Crystal & Case & Theory & Remark & Result \\
\hline
a free-standing (010) film of 6 cation layers cut from polar orthorhombic (Pca21) HfO2 & polar axis c, with 1 NH3 taken up on each face per 26 Å² cell & r2SCAN+rVV10 & not checked against measurements & average Bader charge per cation in cation layer 1 from each surface, both sides averaged 2.58 e; average Bader charge per cation in cation layer 2 from each surface, both sides averaged 2.65 e; average Bader charge per cation in cation layer 3 from each surface, both sides averaged 2.66 e \\
slab model of the monoclinic Hf0.5Zr0.5O2 (111) surface (P21/c, free-standing, 5 cation layers) & ordered in alternate Hf and Zr planes, surface peroxide formed by adding 1 O per face to a 49 Å² cell & r2SCAN+rVV10 & not checked against measurements & average Bader charge per cation in cation layer 1 from the higher-E_vac surface 2.63 e; average Bader charge per cation in cation layer 2 from the higher-E_vac surface 2.66 e; average Bader charge per cation in cation layer 3 from the higher-E_vac surface 2.66 e; average Bader charge per cation in cation layer 4 from the higher-E_vac surface 2.67 e; average Bader charge per cation in cation layer 5 from the higher-E_vac surface 2.64 e \\
unsupported (111) nanosheet comprising 5 cationic layers of c-ZrO2 (Fm-3m) & at +1.5% biaxial strain, bare, held to its symmetry & r2SCAN+rVV10 & not checked against measurements; keeps its phase only while its symmetry is held & average Bader charge per cation in cation layer 1 from each surface, both sides averaged 2.69 e; average Bader charge per cation in cation layer 2 from each surface, both sides averaged 2.72 e; average Bader charge per cation in cation layer 3 from each surface, both sides averaged 2.72 e \\